1. BiSbTe3 in P2/m, Ru on Sb's site, an ordered alloy: r2SCAN+rVV10 Q<sub>Bader</sub>(Ru), q = 0 0.16 e, Q<sub>Bader</sub>(Ru), q = -1 0.08 e